Compound, Space group, Theory, Bulk modulus B0 [GPa]
Ta2CrRu, P4/mmm, DFT (r2SCAN), 257
C2H5LiS, P21/c, r2SCAN+rVV10, 11
La3ZrAl8, R3m, DFT (r2SCAN), 79
TiNb2Rh9, P4/mmm, DFT (r2SCAN), 266
B2 ScZn, -, DFT (r2SCAN), 83
BaMgAg2, R-3m, DFT (r2SCAN), 35
Ca3Zn9Al2, Immm, DFT (r2SCAN), 64
Rb6Ba4Cu12Se13, Im-3, r2SCAN+rVV10, 38
Zr3Se4, Cmmm, DFT (r2SCAN), 86
ScFe3, R-3m, DFT (r2SCAN), 122
VW2, Fmmm, DFT (r2SCAN), 276
Ba4SrB3N6, Im-3m, DFT (r2SCAN), 75
Ca2ZnO3, Cmc2_1, DFT (r2SCAN), 101
Er2Mn2O7, Fd-3m, r2SCAN+U, 215
BaPdSnGe2, I4mm, DFT (r2SCAN), 70
La2Au4Zn5, Fmmm, DFT (r2SCAN), 97